## half-Heusler PtTiGe (No. 216), selenium substitutional on titanium, 1 in 8
MACE-MPA-0+D3(BJ) (machine-learned potential) results
substitution energy E_sub: 2.46 eV

## ZnLa3N (No. 167), fluorine substitutional on nitrogen, 1 in 6
DFT (PBEsol) results
substitution energy E_sub: -2.23 eV

## HfCuInSe3 (No. 63), lead substitutional on indium, 1 in 6
r2SCAN+rVV10 results
remark: doubtful: it includes the strain energy of another functional's geometry
substitution energy E_sub: 0.58 eV

## Sc3Te2S2 (No. 2), selenium substitutional on sulfur, 1 in 10
r2SCAN+rVV10 results
remark: doubtful: it includes the strain energy of another functional's geometry
substitution energy E_sub: 0.55 eV

## Zn2Pt9Hf (No. 123), nickel substitutional on platinum (site 3 of 4), 1 in 18
HSE06 hybrid DFT results
substitution energy E_sub: 0.52 eV

## Ga6Te3SeS2 (No. 8), tin substitutional on gallium (site 4 of 6), 1 in 18
rVV10 results
remark: doubtful
substitution energy E_sub: 1.00 eV

## Al3Pt2 (No. 164), tantalum substitutional on aluminum (6-fold site), 1 in 18
AM05 results
remark: doubtful: it includes the strain energy of another functional's geometry
substitution energy E_sub: 2.34 eV

## La3RhPt2In3 (P31m), Sn substituting for In, 1 in 9
DFT (PBEsol) results
substitution energy E_sub: -0.49 eV